Computed values

Task: estimate the GGA-PBEsol result for the neutral Hᵢ defect in Hf₂Au [No. 139] (biaxial ε∥ = -0.75% on (001), 27 atoms/cell).
Answer: maximum displacement of a host atom from its unrelaxed position 0.073 Å

Q: What does GGA-PBEsol give for the (110) surface of HfNF [F-43m] (5.4 Å film)?
A: The ionization energy is 5.01 eV.